Simulation summary

Task: estimate the r2SCAN meta-GGA result for LaBiO<sub>2</sub>Se (Cmcm).
Answer: enthalpy of formation -2.24 eV per atom